DFT results

r2SCAN predicts that F solute atom at the Σ9 (114) symmetric tilt grain boundary about the [1-10] axis in body-centred cubic Mo (one solute atom per 0.84 nm²) (remark: not checked against measurements) has a surface segregation energy from a substitutional site in bulk Mo, solute at its most stable site on either fracture surface (negative if bound) of -5.80 eV.
r2SCAN gives Cu at the Mo(110)/Ru(0001) coincidence interface (one solute atom per 1.05 nm², matched at 15:16 surface cells, rotated by 24.7°, Ru strained by 3% and 0.9%) (remark: not checked against measurements; an idealized interface, with no sites tried inside the Ru) a FS segregation energy on the Ru side of the fracture (reference: substitutional solute in bulk Mo, negative = bound) of -0.60 eV.
r2SCAN gives Ta at the Mo(110)/TiN(111) coincidence interface with Ti-terminated TiN (one solute atom per 0.98 nm², matched at 14:13 surface cells, rotated by 0.8°, TiN strained by 0.2% and -2.7%) (remark: not checked against measurements; an idealized interface, with no sites tried inside the TiN) a free-surface segregation energy of a solute from a substitutional site in bulk Mo to the TiN fracture surface (negative if bound) of 2.58 eV.
r2SCAN gives rhenium at the coincidence-lattice interface between Mo(110) and bcc Ta(110) (one solute atom per 0.63 nm², matched at 9:8 surface cells, rotated by 19.5°, Ta strained by 1.1% and 1.1%) (remark: not checked against measurements; an idealized interface, with no sites tried inside the Ta; an atom of the conductor has entered the other material) a free-surface segregation energy of a solute from a substitutional site in bulk Mo to the Mo fracture surface (negative if bound) of -0.21 eV.
r2SCAN predicts that W at the coincidence interface of Mo(110) with N-terminated wurtzite AlN(000-1) (one solute atom per 0.84 nm², matched at 6:5 surface cells, rotated by 19.5°, AlN strained by 1.4% and -0.6%) (remark: not checked against measurements; an idealized interface, with no sites tried inside the AlN; includes a transfer of charge that parted faces wouldn't have) has a free-surface segregation energy of a solute from a substitutional site in bulk Mo to the AlN fracture surface (negative if bound) of -1.78 eV.
r2SCAN gives phosphorus at the coincidence-lattice interface of molybdenum (110) with the (0001) face of β-phase Si<sub>3</sub>N<sub>4</sub> (one solute atom per 1.05 nm², matched at 15:2 surface cells, rotated by 19.5°, Si3N4 strained by 3.6% and 1.5%) (remark: not checked against measurements; an idealized interface, with no sites tried inside the Si3N4; the fracture surfaces are metastable; includes a transfer of charge that parted faces wouldn't have) a free-surface segregation energy of a solute from a substitutional site in bulk Mo to the Si<sub>3</sub>N<sub>4</sub> fracture surface (negative if bound) of -1.09 eV.
r2SCAN predicts that F at the Mo(110)/Si-terminated 3C-SiC(111) coincidence interface (one solute atom per 0.84 nm², matched at 6:5 surface cells, rotated by 19.5°, SiC strained by 2.3% and 0.2%) (remark: not checked against measurements; an idealized interface, with no sites tried inside the SiC; includes a transfer of charge that parted faces wouldn't have) has a free-surface segregation energy of a solute from a substitutional site in bulk Mo to the SiC fracture surface (negative if bound) of -6.75 eV.